Computed values

At the r2SCAN meta-GGA level, the V_Y^0 defect in tetragonal Ga2CuRh4Y [P4/mmm, tetragonal] (32 atoms per supercell) shows a mean outward NN displacement Δr around the defect of -0.103 Å and a largest atomic shift in the host crystal of 0.114 Å.
According to r2SCAN meta-GGA, the V_Nb^0 defect (next to 1 Cu and 13 Nb) in tetragonal CuNb3 [P4/nmm, tetragonal] (32 atoms per supercell) has a mean outward NN displacement Δr around the defect of -0.027 Å and a largest atomic shift in the host crystal of 0.064 Å.
According to r2SCAN meta-GGA, a neutral N vacancy (site 6 of 6) in GaAl3N3P [Cm] (32-atom cell) has a mean outward NN displacement Δr around the defect of -0.032 Å and a largest atomic shift in the host crystal of 0.283 Å.
According to DFT (PBEsol), the V_O^0 defect (site 6 of 8) in monoclinic MgGeNb2O8 [Cm, monoclinic] (36 atoms per supercell) has a mean outward NN displacement Δr around the defect of -0.010 Å and a largest atomic shift in the host crystal of 0.344 Å.
At the r2SCAN meta-GGA level, a neutral Ca vacancy (13-fold site) in Ca3Cu4Si2 [C2/m] (27-atom cell) shows a mean outward NN displacement Δr around the defect of -0.036 Å and a largest atomic shift in the host crystal of 0.397 Å.
At the HSE06 hybrid DFT level, the V_O^0 defect (site 3 of 4) in orthorhombic Ti2PbCaO6 [Amm2, orthorhombic] (30 atoms per supercell) shows a mean outward NN displacement Δr around the defect of 0.072 Å and a largest atomic shift in the host crystal of 0.372 Å.
According to r2SCAN meta-GGA, a neutral V-on-Nb antisite in Ta6NbVC4 [P3m1] (48-atom cell) has a mean outward NN displacement Δr around the defect of -0.049 Å and a largest atomic shift in the host crystal of 0.051 Å.
According to DFT (PBEsol), the V_Fe^0 defect in monoclinic FeAsO4 [C2, monoclinic] (24 atoms per supercell) has a mean outward NN displacement Δr around the defect of -0.307 Å and a largest atomic shift in the host crystal of 1.024 Å.
According to r2SCAN meta-GGA, a neutral La vacancy (next to 1 As, 2 Bi and 3 Se) in La4BiAsSe2 [P2/m] (32-atom cell) has a mean outward NN displacement Δr around the defect of 0.011 Å and a largest atomic shift in the host crystal of 0.154 Å.
According to HSE06 hybrid DFT, the P_Al^0 defect (site 3 of 6) in monoclinic Al3PAs2 [Pm, monoclinic] (48 atoms per supercell) has a mean outward NN displacement Δr around the defect of 0.060 Å and a largest atomic shift in the host crystal of 0.223 Å.
According to r2SCAN meta-GGA, the Pd_Ta^0 defect in tetragonal AuPd9Ta2 [P4/mmm, tetragonal] (24 atoms per supercell) has a mean outward NN displacement Δr around the defect of 0.024 Å and a largest atomic shift in the host crystal of 0.112 Å.
At the r2SCAN meta-GGA level, the Se_Ge^0 defect (next to 1 S) in monoclinic Ge6SSeTe4 [Pm, monoclinic] (24 atoms per supercell) shows a mean outward NN displacement Δr around the defect of 0.598 Å and a largest atomic shift in the host crystal of 0.610 Å.
According to r2SCAN meta-GGA, a neutral vanadium-on-tantalum antisite (site 3 of 3) in hexagonal VNbTa4N6 [P-6, hexagonal] (36 atoms per supercell) has a mean outward NN displacement Δr around the defect of -0.028 Å and a largest atomic shift in the host crystal of 0.042 Å.
According to r2SCAN meta-GGA, a neutral Ni vacancy (site 2 of 4) in IrNi2CuAl4 [Pmm2] (32-atom cell) has a mean outward NN displacement Δr around the defect of -0.063 Å and a largest atomic shift in the host crystal of 0.078 Å.
At the r2SCAN meta-GGA level, the S_Cu^0 defect in rhombohedral CuS2 [R-3m, rhombohedral] (24 atoms per supercell) shows a mean outward NN displacement Δr around the defect of 0.123 Å and a largest atomic shift in the host crystal of 0.131 Å.
At the r2SCAN meta-GGA level, the V_W^0 defect in tetragonal InWTi2 [P4/mmm, tetragonal] (32 atoms per supercell) shows a mean outward NN displacement Δr around the defect of -0.074 Å and a largest atomic shift in the host crystal of 0.074 Å.
According to r2SCAN meta-GGA, the Sr_Pd^0 defect (site 1 of 4) in orthorhombic Pd3Sr2AsP2 [Immm, orthorhombic] (32 atoms per supercell) has a mean outward NN displacement Δr around the defect of 0.278 Å and a largest atomic shift in the host crystal of 0.279 Å.
According to DFT (PBEsol), the V_Si^0 defect (site 4 of 7) in monoclinic ordered Ge0.125Si0.875 [C2/m, monoclinic] (48 atoms per supercell) has a mean outward NN displacement Δr around the defect of -0.478 Å and a largest atomic shift in the host crystal of 1.129 Å.
According to r2SCAN meta-GGA, the Ca_Ba^0 defect in monoclinic ordered Ba0.5Ca0.5N2 [C2, monoclinic] (24 atoms per supercell) has a mean outward NN displacement Δr around the defect of -0.162 Å and a largest atomic shift in the host crystal of 0.278 Å.
At the r2SCAN meta-GGA level, a neutral Ga-on-Mg antisite (12-fold site) in Mg6CuGa2 [P-62m] (27-atom cell) shows a mean outward NN displacement Δr around the defect of -0.069 Å and a largest atomic shift in the host crystal of 0.237 Å.
At the r2SCAN meta-GGA level, the Nb_Ta^0 defect in tetragonal ordered Ta0.5Nb0.5W3 [P4/mmm, tetragonal] (32 atoms per supercell) shows a mean outward NN displacement Δr around the defect of -0.003 Å and a largest atomic shift in the host crystal of 0.004 Å.
At the r2SCAN meta-GGA level, a neutral Zn-on-C antisite in V4ZnC2S [P-6m2] (32-atom cell) shows a mean outward NN displacement Δr around the defect of 0.253 Å and a largest atomic shift in the host crystal of 0.275 Å.
According to r2SCAN meta-GGA, the V_As^0 defect (next to 3 Au and 6 Ca) in trigonal AuCaAs [P31m, trigonal] (27 atoms per supercell) has a mean outward NN displacement Δr around the defect of -0.062 Å and a largest atomic shift in the host crystal of 0.126 Å.
According to r2SCAN meta-GGA, the V_Al^0 defect (site 2 of 2) in monoclinic AlGaIn2P4 [Pm, monoclinic] (32 atoms per supercell) (remark: doubtful: the cell, or its vacuum, may be too small for this result) has a mean outward NN displacement Δr around the defect of 0.280 Å and a largest atomic shift in the host crystal of 0.947 Å.